We ran RPBE on rescaled r2SCAN geometries on interstitial O paired with Ag substituting for Mo in Mo [Im-3m, No. 229] (supercell with 108 lattice sites) (remark: not checked against measurements; the interaction reaches far, so further shells and periodic images may matter) and found that its binding energy (most stable structure identified, positive for attraction and negative for repulsion) is 0.602 eV. When the Si-O complex (substitutional Si and off-center substitutional O on two Ir sites) in Ir [Fm-3m, No. 225] (1.70 Å pair in a 108-site cell, parent sites 2.72 Å apart, no host atom common to both first shells, O–Ir coordination number 2) is calculated with r²SCAN (remark: this method missed its lab check on indium's pairs in Cu and Ag; may include binding to the vacancy beside O; the interaction reaches far, so further shells and periodic images may matter), the binding energy of the complex (positive if association is favoured) is 1.339 eV. We ran RPBE on rescaled r2SCAN geometries on interstitial O paired with Cl sitting off-centre in the Al vacancy in CuAl2 [I4/mcm, No. 140] (θ phase, supercell of 96 sites, pair separation 2.93 Å, 2 common host neighbours, Cl coordinated by 3 Al + 2 Cu, O coordinated by 4 Al) (remark: not checked against measurements; the lone Cl has another site of nearly the same energy; may include binding to the vacancy beside Cl) and found that its binding energy of the complex (positive if association is favoured) is 0.323 eV. When the C-C pair (interstitial C) in RuAl [Pm-3m] (CsCl type structure, 108-site supercell, 1.51 Å apart, sharing 3 host neighbours, each C beside 2 Al and 4 Ru) is calculated with PBEsol on rescaled r2SCAN geometries (remark: not checked against measurements), the binding energy of the complex (positive if association is favoured) is -0.336 eV. When a pair of substitutional vanadium (replacing copper) and interstitial oxygen atoms in Cu [Fm-3m, No. 225] (supercell with 108 lattice sites) is calculated with PBEsol on rescaled r2SCAN geometries (remark: not checked against measurements), the binding energy (most stable structure identified, positive for attraction and negative for repulsion) is 1.163 eV.